formula; case; method; remark; result
electron-impact cracking of MoF4(NH2) gas to MoF3(NH2)⁺ + F + 2e⁻; -; CCSD(T)//ωB97X-D3(BJ); "not checked against measurements; some of this molecule's thresholds have a large triples correction"; thermochemical threshold energy at 0 K 12.79 eV
gas-phase reaction Li(OMe) → LiH + HCHO; -; PBE0-D3(BJ); not checked against measurements; "reaction enthalpy at 298 K 239.6 kJ/mol; reaction entropy at 298 K and 1 bar 137 J/(mol K)"
Au6/W(110); adsorbed without reacting with the surface; r²SCAN+rVV10; "this method missed its lab check; a larger cell may hold a lower, longer shape"; energy of the heaped or upright form less the flat-lying form 0.75 eV
bare Ru(0001); band of the Al-Cl stretch of Cl bonded to Al (one mode per cell) at the reacting site after the step AlCl3 → AlCl2* + Cl*, 1.0 nm² cell; DFT-PBEsol; "such values missed their lab check in r2SCAN+rVV10; the product may have lower forms"; harmonic wavenumber 540 cm-1